Calculated properties

compound  symmetry  functional  B0 [GPa]
Tl3AsSe3  P213  r²SCAN+rVV10  25
monoclinic bismuth iron molybdate  -  r²SCAN+U  82
tetragonal PdPtS₂  P4₂/m, tetragonal  DFT (r2SCAN)  135
cubic Cu₁₆O₇  I4̄3m, cubic  DFT (r2SCAN)  127
trigonal Na₃VMn₆Ga₂As₈  P3̄m1, trigonal  DFT (r2SCAN)  48
orthorhombic WTe₂I  Pmmn, orthorhombic  r²SCAN+rVV10  34
monoclinic Ca₂WO₅  P2₁, monoclinic  r²SCAN+U  106
monoclinic LuMn₄CuBe₉As₁₀  Cm, monoclinic  DFT (r2SCAN)  86
monoclinic Dy₅S₇  C2/m, monoclinic  r²SCAN+rVV10  88
tetragonal NaInTe₂  I4̄2d, tetragonal  DFT (r2SCAN)  21
orthorhombic InSiPS  Pmn2₁, orthorhombic  r²SCAN+rVV10  45
Bi4Ta6Nb13O13  P4mm  DFT (r2SCAN)  165